First-principles data

When an O vacancy with 2 La in place of 2 Hf beside it near the interface of monoclinic HfO2(001) on amorphous SiO2 (at a depth of 0.7 Å in monoclinic HfO2 from interface 1) is calculated with HSE06 (remark: one site in one model; this method missed its lab check), the isotropic HFCC (139La) of the atom with the largest spin population, charge state -3 is 610.0 MHz.